Computed values

Formula & Space group & System & Theory & Remark & Result & experiment \\
\hline
ramsdellite titania & - & - & r2SCAN & - & hole mass (along a) 1.4 m_e; hole mass (along c) 1.5 m_e; hole mass (along b) 6.7 m_e & TiO2 (anatase, I41/amd): hole mass = 0.8 m_e \\
BaAu6Sb4 & P-6 & - & r2SCAN & - & colour CIELAB (L*) 80; colour CIELAB (a*) 1; colour CIELAB (b*) 0.00; colour CIELAB (C*) 1 & - \\
Ca6As3P & P2_1/c & - & r2SCAN+rVV10 & - & electrons per atom (filled shells, As 4s) 1.8; band centre from the valence band top (filled shells, As 4s) -9.16 eV; electrons per atom (filled shells, As 4p) 5.0; band centre from the valence band top (filled shells, As 4p) -1.03 eV; electrons per atom (filled shells, P 3p) 5.0; band centre from the valence band top (filled shells, P 3p) -1.27 eV & - \\
Sr6HfO8 & Fm-3m & - & r2SCAN shifted to the HSE06 gap & - & refractive index at long wavelengths 1.81; electronic permittivity 3.26; refractive index at 589 nm 1.84; Abbe number 39; onset of direct absorption at 1 per μm 5.13 eV; calculated onset above band gap 0.01 eV & - \\
NaV2Br8 & C2/m & - & r2SCAN+U+rVV10 & - & magnetisation 0.097 T; spin polarisation at Fermi level 100 % & - \\
PbCu2(SeO3)2Br2 & Cmcm & - & r2SCAN+U & - & nearest neighbours (Se–O) 1.71 Å; nearest neighbours (Cu–O) 1.94 Å; nearest neighbours (Pb–O) 2.75 Å; nearest neighbours (Pb–Br) 3.06 Å & - \\
CsLi2OsBr8 & P-1 & - & r2SCAN+rVV10 & - & hole mass (at 18° from b) 6.1 m_e; hole mass (at 19° from the normal to the ab plane) 16 m_e; hole mass (at 13° from a) 30 m_e & - \\
Ce2Tc2Ge2C & C2/m & - & r2SCAN & - & mean Bader basin volume (Ce) 20.7 Å³; mean Bader basin volume (Tc) 18.5 Å³; mean Bader basin volume (Ge) 21.0 Å³; mean Bader basin volume (C) 12.7 Å³ & - \\
CsRbReO4 & I-4 & - & HSE06 & - & calculated band gap 2.24 eV & - \\
C20H16N4O4 & P-1 & - & r2SCAN+rVV10 & - & distance to the next valence band 0.26 eV & - \\
Ca2Sc4P3O2 & I4/mmm & - & r2SCAN & - & electrons per atom (filled shells, Sc 3d) 1.8; band centre from the Fermi level (filled shells, Sc 3d) -3.37 eV; electrons per atom (filled shells, P 3p) 4.4; band centre from the Fermi level (filled shells, P 3p) -3.63 eV; electrons per atom (filled shells, O 2p) 5.0; band centre from the Fermi level (filled shells, O 2p) -6.46 eV & - \\
Y4U2O11 & C2 & - & r2SCAN+U & - & sizes of spin moments (with spin-orbit coupling, U) 0.82 μB; net spin moment (with spin-orbit coupling) 1.84 μB per formula unit & - \\
BaYbSi4N7 & P6_3mc & - & r2SCAN & - & field gradient Vzz (Ba) -0.23 ×10²¹ V/m²; field gradient's asymmetry (Ba) 0.84; quadrupole coupling size (Ba) 1.32 MHz; highest NQR line (Ba) 0.735 MHz & - \\
Ca3YZr2N6 & C2/m & - & r2SCAN & metallic, and in good metals electrons carry most of the heat & bulk over shear modulus 1.54; longitudinal sound speed 7.81 km/s; transverse sound speed 4.61 km/s; mean sound speed 5.11 km/s; Debye temperature 633 K; minimum lattice thermal conductivity 1.6 W/(m K) & - \\
Y3Co2Pt & P4/mmm & - & r2SCAN & - & unscreened plasma energy of free electrons 4.62 eV; least unscreened plasma energy over polarisations 4.19 eV; lowest plasmon 12.15 eV; sunlight absorbed by an opaque piece 48 %; daylight through a 10 nm film 27 %; width of hyperbolic range 0.00 eV & - \\
Ba2PdO2F2 & I4/mmm & - & r2SCAN & - & mean Bader charge (Ba) 1.63 e; mean Bader charge (Pd) 0.77 e; mean Bader charge (O) -1.16 e; mean Bader charge (F) -0.85 e & - \\
K3Y2CrSe6 & C2/m & - & r2SCAN+rVV10 & - & mean electron mass 3.60 m_e & - \\
Tl3CeSc2S6 & C2/m & - & r2SCAN+rVV10 & - & net moment 0.08 μB/atom & - \\
Hf2Ru3Ir3 & Pmmm & 99Ru Mössbauer spectrum & r2SCAN & - & mean isomer shift against Ru metal -0.10 mm/s & - \\
C17H13FO2 & P-1 & - & r2SCAN+rVV10 & - & field gradient Vzz (F) 27.3 ×10²¹ V/m²; field gradient's asymmetry (F) 0.18 & - \\
CsLiMnCl4 & P2_1/m & - & r2SCAN+U+rVV10 & - & electron density of states mass 2.1 m_e; effective density of conduction states at 300 K 7.5e+19 per cm³; distance to the next conduction band of its spin 0.05 eV; hole mass 2.8 m_e; hole density of states mass 6.3 m_e; effective density of valence states at 300 K 4e+20 per cm³ & - \\
Sc5NiGa2 & Pbam & - & r2SCAN & - & interband ε2 (3 eV) 13; interband ε2 (5 eV) 7.8 & - \\
Rh4Sn3Te & Pm & - & r2SCAN & - & permittivity at 633 nm (ε1) 5.3; permittivity at 633 nm (ε2) 23 & - \\
Li2BeSiSe4 & I-4 & - & r2SCAN with spin–orbit coupling & - & r2SCAN gap with the coupling 3.07 eV & - \\